Vacancy-mediated silver diffusion in iridium monosilicide (Pnma) (substitutional on the Ir site, paired with an Ir vacancy, b < a < c setting) was studied in optB86b-vdW on r2SCAN geometries (remark: the same calculation in r2SCAN missed its lab check; an upper bound), where its extrinsic diffusion activation energy (fixed vacancy concentration) equals 2.89 eV. The ligand transfer F* + AlCl2(CH3) → Cl* + AlFCl(CH3), which hands Cl to a top Hf atom (originally bonded to 6 F) on HfF4(100) (1.52 nm² cell) was studied in rev-vdW-DF2//r2SCAN+rVV10 (remark: r2SCAN+rVV10 missed its lab check on barriers), where its energy barrier from the start of the reaction path equals 0.11 eV, its ETS − E_separated reactants equals -1.10 eV, its Ea,rev (from the adsorbed products) equals 0.43 eV and its largest cumulative energy rise from any state to a later one on the reaction and desorption pathway equals 1.53 eV. Within r2SCAN+rVV10, the clean RuO₂(110) surface with an adsorbed Sb_6 cluster (unreacted with the surface) (remark: this method missed its lab check; a larger cell may hold a lower, longer shape; the slab's magnetism may be an artefact) is found to have a heaped or upright minus flat-lying energy difference of 1.02 eV. Within B2GP-PLYP-D3(BJ)//ωB97X-D3(BJ), the gas-phase dissociative ionization e⁻ + SiBr(NMe2) → SiBr + NMe2⁺ (rearranged) + 2 e⁻ (remark: not checked against measurements) is found to have a thermodynamic threshold energy at 0 K of 9.74 eV. Within TASK, a Si vacancy near the interface of SiO2 on 4H-SiC(1-100) (0.2 Å into the 4H-SiC from interface 2, at a site bonded to 3 C + 1 O) (remark: one site in one model; a broken-symmetry spin state; the same calculation in HSE06 missed its lab check) is found to have an effective electron correlation energy, U_eff, of the defect in charge state -2 of 1.00 eV. Within GGA-PBEsol, Pca2₁ ZrO₂ with 12.5% Sc on cation sites, compensated by vacancies on 3.12% of O sites ((001) film with εxx = εyy = 0% in the film plane, one Zr₂₈Sc₄O₆₂ SQS supercell, all polar units switched together via the tetragonal phase) (remark: not checked against measurements) is found to have a ferroelectric switching barrier of 12.3 meV per formula unit, a ΔE between final and initial polarization states, E_final − E_initial, with dopants kept on their original sites of 5.8 meV per formula unit and a Psp (half the switching charge along c) of 41.2 μC/cm². the CH₃NC(CH₃)NC + O → CH₂NC(CH₃)NC + OH reaction with all species adsorbed on Co(0001) was studied in RPBE//rev-vdW-DF2, where its activation energy relative to the separately adsorbed reactants equals 1.50 eV. B diffusion along the coincidence interface of W(110) with N-terminated TiN(111) (matched at 14:13 surface cells, rotated by 0.8°, TiN strained by 0.8% and -2.2%) was studied in RPBE (remark: the same calculation in r2SCAN missed its lab check; an idealized interface), where its activation enthalpy of diffusion in the [1̄11] direction, including any defect formation enthalpy equals 2.66 eV, its activation enthalpy of diffusion in the [11̄2] direction, including any defect formation enthalpy equals 2.66 eV, its activation energy difference relative to bulk diffusion, along the easiest direction equals 1.10 eV and its effective boundary activation energy with segregation, Qgb + E_seg, minus the bulk activation energy (lowest-Q direction) equals -0.74 eV. The reaction Ti-O + HCl → Ti-Cl + H-O of one molecule with one Ti-O bond in amorphous TiO₂ network (mean value for 3 representative bonds) was studied in r2SCAN on r2SCAN+rVV10 geometries (remark: the same calculation in r2SCAN+rVV10 missed its lab check on reaction energies; a learned potential made the glass; the search is unsure in glasses with a metal; many such bonds gave no path; at some sites the attacked bond doesn't fully break), where its ΔEr with respect to the isolated gas molecule and the empty glass host (exothermic if < 0) equals 1.54 eV. An N atom (in C4H12HfN2; bonded to 2 C and Hf, and to Ti of the surface) of the adsorbed product of the step Hf(NMe2)3* → Hf(NMe2)2* + NMe2* (earlier: Hf(NMe2)4 dissociates at its bond to NMe2) on clean TiN(100) (coverage 0.86 × 10¹⁴ cm⁻²) was studied in r2SCAN ΔSCF on r2SCAN+rVV10 geometries (remark: its lab check passed, but had no case like this; the program warned about the relaxation's electronic state; the product may have lower forms), where its BE(N 1s) relative to the Fermi edge with single-line experimental calibration equals 398.94 eV, its binding energy offset of the nitrogen 1s photoemission peak from the substrate's own peak equals 1.72 eV, its initial-state contribution to the substrate-referenced nitrogen 1s binding-energy shift equals 0.55 eV and its relaxation contribution to the N 1s chemical shift with respect to the substrate peak equals 1.17 eV. A free-standing 0.64 nm thick (110) film of OsAl (Pm-3m) (3 atomic layers, 300 K, current along [1-10]) was studied in RPBE on rescaled r2SCAN geometries (remark: not checked against measurements), where its ballistic conductance per unit width at E − EF = -0.2 eV equals 8.03 G₀/nm, its ballistic conductance per unit width at E − EF = -0.1 eV equals 7.70 G₀/nm, its ballistic conductance per unit width at E − EF = +0.1 eV equals 8.91 G₀/nm and its ballistic conductance per unit width at E − EF = +0.2 eV equals 7.68 G₀/nm. the net deposition reaction TiBr₄ (g) + 2 SiH₃Cl (g) -> TiSi₂ (s) + 4 HBr (g) + 2 HCl (g) was studied in optB88-vdW//rev-vdW-DF2 (remark: this method missed its lab check, putting depositions too far uphill), where its reaction energy (electronic) equals 5.04 eV, its Gibbs free energy of reaction at 200 °C and 1 bar partial pressure of each gas equals 3.23 eV, its Gibbs free energy of reaction at 300 °C and 1 bar partial pressure of each gas equals 2.88 eV and its Gibbs free energy of reaction at 400 °C and 1 bar partial pressure of each gas equals 2.53 eV. Within RPBE//r2SCAN+rVV10, the reaction SiH3* + H* → SiH4(g) (recombinative desorption) at an adatom and the nearest rest atom (N-SiH3 and Al-H) on AlN(0001)-(2×2) with N_ad atoms on an otherwise H-covered surface (surface supercell of 1.00 nm²) (remark: r2SCAN+rVV10 missed its lab check on barriers) is found to have a reaction barrier of 2.76 eV, an activation energy of the reverse reaction starting from the adsorbed products of 0.02 eV and a max(Ej − Ei) over all states i and later states j of the reaction path, including the desorbed state of 2.78 eV. Within HSE06 ΔSCF on r2SCAN+rVV10 geometries, a C atom (in C4H10AlO; bonded to 3 H and C; one of 2 alike) of the adsorbed product of the step O-H* + AlMe2(OiPr) → O-AlMe(OiPr)* + CH4 on amorphous SiO₂ with 4.1 OH groups/nm² (coverage 0.69 × 10¹⁴ cm⁻²) (remark: not checked against measurements; one small patch, and a learned potential made the glass; the surface is metastable, as it has a lower form; the product may have lower forms) is found to have a C 1s core-level shift with respect to C bound to 3 H and one C in gas-phase dimethylaluminum isopropoxide (DMAI) of -0.18 eV. a slab model of the monoclinic HfO₂ (1̄11) surface (P21/c, free-standing, 5 cation layers) (F substituted for O at 2 F per O, 4 O replaced per 44 Å² on each face) was studied in r2SCAN+rVV10 (remark: not checked against measurements), where its IE shift vs. bare film (from bulk Ev, avg. of both faces) equals 2.39 eV. Within r2SCAN on HSE06 geometries, the gallium–yttrium complex (Ga_Hf–Y_Hf) in HZO (Pc) (polar orthorhombic phase, Hf and Zr in alternate (001) planes, charge -1, spin 1/2, about C1 symmetry, nucleus: O with 1 Ga at 1.95 Å, 1 Zr at 2.27 Å and 1 Y at 2.52 Å, with the most spin) (remark: a lower, rearranged state exists; in a test radical the isotropic part was over 25% off the all-electron value) is found to have an isotropic hyperfine parameter a for ¹⁷O of -83.3 MHz and an axial component of the ¹⁷O hyperfine tensor, (A∥ − A_iso)/2 of -95.9 MHz.